DFT results

Crystal; Space group; Functional; Formation energy from the elements [eV/atom]
HfIr2Si2; I4/mmm; TM; -0.92